HSE06 run on CsSbP2S7 (space group C2) finished: theoretical smallest direct gap = 2.93 eV, theoretical SOC-corrected band gap = 2.70 eV, theoretical direct band gap with SOC = 2.82 eV
HSE06 run on ZnBi2O4 (space group #135) finished: theoretical smallest direct gap = 3.58 eV, theoretical SOC-corrected band gap = 3.44 eV, theoretical direct band gap with SOC = 3.44 eV
HSE06 run on SnNa5P3 (space group #14) finished: theoretical smallest direct gap = 1.74 eV, theoretical SOC-corrected band gap = 1.74 eV, theoretical direct band gap with SOC = 1.74 eV
r2SCAN+rVV10 run on ThAgRbSe3 (space group #63) finished: theoretical smallest direct gap = 2.43 eV, theoretical SOC-corrected band gap = 2.32 eV
HSE06 run on Cs2RbC2O6 (space group #12) finished: theoretical smallest direct gap = 0.21 eV
HSE06 run on PuUNa2N4 (space group #10) finished: theoretical smallest direct gap = 1.91 eV
HSE06 run on Sr2N2F (space group C2/c) finished: theoretical smallest direct gap = 1.18 eV
HSE06 run on K2BaCeSe4 (space group P2/m) finished: theoretical smallest direct gap = 1.84 eV, theoretical SOC-corrected band gap = 1.48 eV, theoretical direct band gap with SOC = 1.64 eV
HSE06 run on CaCrO4 (space group I41/amd) finished: theoretical smallest direct gap = 3.70 eV, theoretical SOC-corrected band gap = 3.70 eV
HSE06 run on GdIrZn4 (space group F-43m) finished: theoretical smallest direct gap = 1.26 eV, theoretical SOC-corrected band gap = 1.00 eV
HSE06 run on C16H10N4O2 (space group #2) finished: theoretical smallest direct gap = 3.99 eV, theoretical SOC-corrected band gap = 3.96 eV
HSE06 run on K2UTe2Se (space group C2/m) finished: theoretical smallest direct gap = 2.00 eV
HSE06 run on C10H4ClNO2S2 (space group #62) finished: theoretical smallest direct gap = 1.94 eV, theoretical SOC-corrected band gap = 1.68 eV
HSE06 run on Ce2Li2As2O (space group #139) finished: theoretical smallest direct gap = 0.21 eV
HSE06 run on UKCsS3 (space group #15) finished: theoretical smallest direct gap = 2.56 eV
HSE06 run on CsLaNiBr6 (space group P312) finished: theoretical smallest direct gap = 4.10 eV
HSE06 run on C4H6Cl4N2Te (space group #2) finished: theoretical smallest direct gap = 4.26 eV, theoretical SOC-corrected band gap = 4.07 eV, theoretical direct band gap with SOC = 4.10 eV
HSE06 run on cubic perovskite AgNiF3 (space group Pm-3m) finished: theoretical smallest direct gap = 3.70 eV
HSE06 run on C11H8BrN3O (space group #2) finished: theoretical smallest direct gap = 3.17 eV, theoretical SOC-corrected band gap = 3.10 eV
HSE06 run on BiInNi2Hf2 (space group #122) finished: theoretical smallest direct gap = 0.35 eV, theoretical SOC-corrected band gap = 0.32 eV, theoretical direct band gap with SOC = 0.32 eV
HSE06 run on CsF5 (space group #194) finished: theoretical smallest direct gap = 3.77 eV, theoretical SOC-corrected band gap = 3.44 eV
HSE06 run on Sr2UPuO6 (space group P21/c) finished: theoretical smallest direct gap = 2.47 eV
HSE06 run on TiCu3O4 (space group #14) finished: theoretical smallest direct gap = 2.27 eV
HSE06 run on BeHg2Te3 (space group #36) finished: theoretical smallest direct gap = 1.22 eV, theoretical SOC-corrected band gap = 0.93 eV, theoretical direct band gap with SOC = 0.93 eV